First-principles data

[OFR2] arsenic monosulfide (C2/m): density of states N(E) averaged over approximately E_F ± 0.4 eV = 0.103 states/eV per atom
[AM05] V2Pt (I4/mmm), (101) surface, 12.9 Å film: density of states N(E) averaged over approximately E_F ± 0.2 eV = 0.994 states/eV per atom
[TASK] InAlSe2 (C2/c), (100) surface, 12.0 Å film: calculated energy band gap = 0.68 eV
[r2SCAN] RhTa (Pmma): density of states N(E) averaged over approximately E_F ± 0.4 eV = 0.784 states/eV per atom
[r²SCAN+D3(BJ)] Ta2Mo3S10 (Cm), sheet, 1 layer: formation energy = -1.06 eV per atom
[HSE12s] MnCoY2O6(0 1 0) surface (P2_1/c), 11.1 Å film: max. atomic spin moment m_s = 2.951 Bohr magnetons
[LDA] Ga2V3HfN2 (P3m1), N-site P (next to 3 Hf and 3 V), 1 in 8 (remark: doubtful: it includes the strain energy of another functional's geometry): substitutional energy = 3.93 eV
[HSE06] Zr2MnCu (P4/mmm), (110) surface, 9.0 Å film: calculated energy band gap = 0.00 eV
[r²SCAN+SOC] BaIr2In9 (P6/mmm), Sn substituting for In (10-fold site), 1 in 18: density of states N(E) averaged over approximately E_F ± 0.4 eV = 0.252 states/eV per atom
[PBEsol] Na3TeH (P6_3/mmc), Te-site S, 1 in 6: substitutional energy = 0.08 eV
[HISS+SOC] Pb2HgF6 (Immm), (110) surface, 10.0 Å film (remark: doubtful: it includes the strain energy of another functional's geometry): E_surf = 0.15 J m⁻²
[HISS] TiRh2Ni (P4/mmm), Al substituting for Ni, 1 in 8: density of states N(E) averaged over approximately E_F ± 0.4 eV = 0.546 states/eV per atom
[HISS] MnPdSrGe2(1 0 0) surface (I-4m2), 8.5 Å film: work function Φ = 3.90 eV
[optPBE-vdW] BiAuCa (Cmc2_1), Au-site Cd, 1 in 8: density of states N(E) averaged over approximately E_F ± 0.4 eV = 0.335 states/eV per atom
[r2SCAN] magnesium hafnate(10-11) surface (R-3), 8.7 Å film: IP = 6.57 eV
[HSE12s+SOC] FeC6Sn2N6 (P-3), two-dimensional crystal, 2 layers: electron effective mass = 2.02 m₀
[PBEsol] GaAlBAs3 (Imm2), (010) surface, 11.3 Å film (remark: doubtful): work function Φ = 4.68 eV
[revTPSS] CrRu2Sn (R-3m) (remark: doubtful: the average over energy may be far from the value at the Fermi level itself, and can even change the other way): density of states N(E) averaged over approximately E_F ± 0.4 eV = 0.386 states/eV per atom
[HSE06] Cu3NiCo, (11-20) surface slab, about 7 Å thick: calculated energy band gap = 0.00 eV
[r2SCAN] indium germanate (Fd-3m), Ge-site Re, 1 in 8: total magnetic moment per cell = 3 Bohr magnetons
[r²SCAN+D3(BJ)] GeSi7C7Sn (P3m1): density of states N(E) averaged over approximately E_F ± 0.4 eV = 0.121 states/eV per atom
[r²SCAN+rVV10] 3R-copper indium oxide, In-site Rh, 1 in 7: substitutional energy = 2.18 eV
[PBEsol+DMFT] TaCr3Cu2S8 (R-3m), Cr-site Ni, 1 in 6 (remark: not the ground state): largest lasting magnetic moment of any d shell in the paramagnetic regime = 3.105 Bohr magnetons, largest instantaneous d-electron local moment = 3.336 Bohr magnetons
[Stillinger-Weber (force field)] Zn3HgSTe3(0 1 0) surface (Amm2), 8.5 Å film: E_surf = 0.59 J m⁻²
[SOGGA] GaFeMn2(1 1 0) surface (Fm-3m), 8.2 Å film: work function Φ = 4.60 eV
[PBEsol] Co4Ir3(0 0 1) surface (I4/mmm), 12.2 Å film: work function Φ = 5.63 eV
[PBEsol] MnTa2Se4 (P-1), Mn-site Fe, 1 in 4: density of states N(E) averaged over approximately E_F ± 0.4 eV = 0.470 states/eV per atom, near-E_F spin polarization = 15.73 %, total magnetic moment per cell = 1.065 Bohr magnetons, max. atomic spin moment m_s = 3.830 Bohr magnetons
[LDA] CoZr4(0 1 0) surface (Ibam), 12.6 Å film: work function Φ = 3.68 eV
[vdW-DF-cx] InTlF3(1 1 0) surface (C2/m), 8.4 Å film (remark: doubtful: it includes the strain energy of another functional's geometry): E_surf = 0.34 J m⁻²
[PBEsol] WSc6Sb2 (P-62m): V/N = 22.2 Å³/atom
[PBEsol] Cu9Ni3Y (P-1), Ni-site Pd (next to 8 Cu and 2 Ni), 1 in 6: density of states N(E) averaged over approximately E_F ± 0.4 eV = 0.504 states/eV per atom
[OFR2] Li2MnTeO6 (C2): hole conductivity effective mass (directional harmonic mean) = 3.627 m₀, max. atomic spin moment m_s = 2.667 Bohr magnetons